Calculated properties

With RPBE + dilute-defect thermodynamics, we obtain for IrSi (Pnma) (0.2 at.% excess Ir) (remark: the same calculation in r2SCAN missed its lab check on diffusion in compounds; the perfect crystal would probably distort at 0 K; a lower path may exist; the crystal distorts easily, so it may depend on the cell; may not be converged with the cell's size) an effective activation energy at 300 °C of diffusion by the Ir vacancy, formation plus migration (along a) of 5.21 eV, an effective activation energy at 300 °C of diffusion by the Si vacancy, formation plus migration (along a) of 2.29 eV, an effective activation energy at 300 °C of diffusion by the Ir antisite-vacancy pair, formation plus migration (along a) of 1.89 eV, an effective activation energy at 300 °C of diffusion by the Si antisite-vacancy pair, formation plus migration (along a) of 10.29 eV, an effective activation energy at 300 °C of diffusion by the divacancy, formation plus migration (along a) of 4.65 eV and an effective activation energy at 300 °C of diffusion by the Ir interstitial, formation plus migration (along a) of 2.94 eV.